Crystal & Space group & Case & Functional & Result \\
\hline
Al5InP6(010) surface & Cm & 17.6 Å thick film & PBE & electron affinity 4.5 eV \\
ordered AlP0.375As0.625 & Cm & V(Al)⁰ defect (site 1 of 8), 32-atom host supercell, chemical potentials taken from the elemental phases & MACE-MPA-0 (machine-learned potential) & formation energy 3.7 eV \\